Simulation summary

Crystal & Symmetry & Case & Theory & Remark & Result \\
\hline
electron-impact dissociative attachment of CH$_{3}$CF$_{3}$ gas forming CF$_{3}$CH$_{2}$ and H⁻ & - & parent molecule: 1,1,1-trifluoroethane & CCSD(T)//ωB97X-D3(BJ) & not checked against measurements & thermochemical threshold at 0 K 3.78 eV \\
gaseous Ru(CO)4(CNMe)⁻ & - & doublet, in loosely held pieces, anion of: tetracarbonyl(methyl isocyanide)ruthenium & ωB97X-D3(BJ) & - & vibrational zero-point energy 2.120 eV \\
gaseous Hf(NCO)4 & - & name: tetrakis(isocyanato)hafnium & ωB97X-D3(BJ) & - & distance between the central Hf atom and a coordinating N atom 2.025 angstrom; smallest N–Hf–N valence angle 109 deg; maximum N-Hf-N angle 110 deg \\
Cu(111) carrying one adatom & - & reaction Cu* + 2 Hacac(g) → Cu(acac)2(g) + H2(g) at the added Cu atom (originally bonded to 3 Cu), surface unit cell of 1.37 nm² & r2SCAN+rVV10 & not checked against measurements & ΔE$_{overall}$ per atom removed 0.07 eV \\
amorphous In-Zn oxide (In:Zn = 1:3) & - & Zn atom (bonded to 4 O at 1.92 to 2.05 Å), defect-free, quenched sample 1 & LAK on r2SCAN geometries & such values missed their lab check; a learned potential made the glass & ⁶⁷Zn C_Q 17.5 MHz \\
α-Si$_{3}$N$_{4}$ & #159 & platinum in an interstitial position (Pt$_{\mathrm{i}}$) & HSE06 & - & shortest Pt–N bond length, q = +2 2.12 angstrom; shortest Pt–N bond length, q = +1 2.16 angstrom; shortest Pt–N bond length, q = 0 2.14 angstrom; shortest Pt–Si bond length, q = -2 2.34 angstrom; shortest Pt–Si bond length, q = -4 2.35 angstrom \\
low-density amorphous structure of InGaZnO$_{4}$ at 5.53 grams per cubic centimetre & - & O atom (neighbours Ga at 1.91 Å (which has 4 O), Zn at 1.98 Å (4 O), Zn at 2.06 Å (4 O), In at 2.27 Å (5 O); 2.33 Å from the defect) at an O vacancy (charge +2; the missing O was bonded to 1 Ga and 2 Zn; nearest metals Zn at 2.2 Å, Ga at 2.3 Å, Zn at 2.5 Å, Zn at 3.1 Å and Ga at 3.7 Å) & HSE06 on r2SCAN geometries & such values missed their lab check; a learned potential made the glass; the sign means little, as η is near 1 & C_Q (e²qQ/h) of ¹⁷O 1.79 MHz; EFG asymmetry parameter η 0.97 \\
the gas-phase dissociative ionization e⁻ + TaO(OH)3 → TaO(OH)2⁺ + OH + 2 e⁻ & - & - & B2GP-PLYP-D3(BJ)//ωB97X-D3(BJ) & not checked against measurements & thermochemical threshold at 0 K 13.22 eV \\